Calculated properties

According to ωB97X-D3(BJ), the formation of TiF$_3$ and SiH$_3$F from TiF$_4$ and SiH$_3$ via gas-phase abstraction has a Ti-F distance (reacting bond in the first reactant) of 1.74 Å, a Ti-F Mayer bond order (reacting bond in the first reactant) of 0.98 and a Hirshfeld charge on the Ti in the first reactant of 0.84 e.

At the ωB97X-D3(BJ) level, gaseous TiF2(NH2)⁻ (singlet, anion of: amidodifluorotitanium) (remark: a ground state's spin is unsure) shows a Ti-F distance (center to ligand) of 1.864 Å, a Ti-N distance of 1.986 Å, a F-Ti-F angle of 121 degrees and a F-Ti-N angle of 119 degrees.

According to ωB97X-D3(BJ), the exchange reaction TiF$_4$(g) + AlH$_3$(g) → TiHF$_3$(g) + AlH$_2$F(g) has a Ti-F distance (reacting bond in the first reactant) of 1.74 Å, a Ti-F Mayer bond order (reacting bond in the first reactant) of 0.98, a Hirshfeld charge on the Ti in the first reactant of 0.84 e, a Al-H distance (reacting bond in the second reactant) of 1.59 Å, a Al-H Mayer bond order (reacting bond in the second reactant) of 0.95 and a Hirshfeld charge on the Al in the second reactant of 0.49 e.

According to ωB97X-D3(BJ), gaseous TiF2(NH3)⁻ (doublet, anion of: amminedifluorotitanium) has a Ti-F distance (center to ligand) of 1.852 Å, a Ti-N distance of 2.222 Å, a F-Ti-F angle of 136 degrees, a smallest F-Ti-N angle of 111 degrees and a largest F-Ti-N angle of 113 degrees.

According to ωB97X-D3(BJ), the product complex of the gas-phase ligand exchange GaF3 + TiCl4 → GaClF2 + TiCl3F (singlet) has a Ti-F distance (bond that the reaction forms) of 1.73 Å and a Ti-F Mayer bond order (bond that the reaction forms) of 1.08.

According to ωB97X-D3(BJ), gaseous TiF(NMe2)⁻ (doublet, anion of: (dimethylamido)fluorotitanium) has a Ti-F distance of 1.850 Å, a Ti-N distance of 1.959 Å and a F-Ti-N angle of 138 degrees.

According to ωB97X-D3(BJ), the reactant complex of the gas-phase abstraction TiF4 + SiCl3 → TiF3 + SiCl3F (doublet) has a Ti-F distance (bond that the reaction breaks) of 1.76 Å, a Ti-F Mayer bond order (bond that the reaction breaks) of 0.92, a Si-F distance (bond that the reaction forms) of 3.07 Å and a Si-F Mayer bond order (bond that the reaction forms) of 0.02.

At the ωB97X-D3(BJ) level, the reactant complex (RC) for the insertion reaction TiF$_4$ + SiCl$_2$ → Ti(SiCl$_2$F)F$_3$ in the gas phase (singlet) shows a Ti-F distance (bond that the reaction breaks) of 2.15 Å, a Ti-F Mayer bond order (bond that the reaction breaks) of 0.28, a Ti-Si distance (bond that the reaction forms) of 3.29 Å, a Ti-Si Mayer bond order (bond that the reaction forms) of 0.03, a Si-F distance (bond that the reaction forms) of 1.73 Å and a Si-F Mayer bond order (bond that the reaction forms) of 0.74.

At the ωB97X-D3(BJ) level, the transition state of the gas-phase ligand exchange TiF4 + SiH2I2 → TiF3I + SiH2FI (singlet path) shows a Ti-F distance (breaking bond) of 2.07 Å, a Ti-F Mayer bond order (breaking bond) of 0.33, a Si-I distance (breaking bond) of 2.72 Å, a Si-I Mayer bond order (breaking bond) of 0.60, a Ti-I distance (forming bond) of 2.67 Å and a Ti-I Mayer bond order (forming bond) of 0.82.

At the ωB97X-D3(BJ) level, gaseous TiFCl2 (name: dichlorofluorotitanium) shows a Ti-F distance of 1.759 Å, a Ti-Cl distance (center to ligand) of 2.201 Å, a Cl-Ti-Cl angle of 120 degrees and a Cl-Ti-F angle of 120 degrees.

At the PBE0-D3(BJ) level, gaseous TiF4(NMe3) shows a Ti-F distance (centre to ligand) of 1.768 Å, a Ti-N distance (centre to ligand) of 2.322 Å, an intrinsic atomic orbital charge on the central Ti of 1.76 e and a Bader charge on the central Ti of 2.48 e.

According to ωB97X-D3(BJ), gaseous TiF2(NH3)⁺ (doublet, cation of: amminedifluorotitanium) has a Ti-F distance (center to ligand) of 1.744 Å, a Ti-N distance of 2.166 Å, a F-Ti-F angle of 134 degrees and a F-Ti-N angle of 104 degrees.